First-principles data

LiP3S2 (space group P21/m, #11) / r2SCAN meta-GGA / atomic volume: 21.1 Å³/atom
Ga3LaZn (space group I-4m2, #119) / r2SCAN meta-GGA / phonon-limited resistivity at 300 K along the most conductive direction (r2SCAN): 25.61 micro-ohm cm / resistivity anisotropy ρ_max/ρ_min (r2SCAN): 2.13 / phonon contribution to the electrical resistivity at 77 K (Ziman formula): 6.45 micro-ohm cm / temperature coefficient of the phonon-limited resistivity at 300 K in r2SCAN: 0.346 % per K / Drude mean free time of electrons at 300 K from the r2SCAN functional: 11.0 fs / r2SCAN plasma frequency: 3.78 eV
AlLiS2 (space group Pmc21, #26) / r2SCAN meta-GGA / theoretical density: 2.06 g/cm^3 / energy relative to the most stable decomposition products: 12 meV/atom / atomization energy per atom: 4.23 eV/atom
half-Heusler PdSnZr / r2SCAN+rVV10 / E_f: -0.87 eV/atom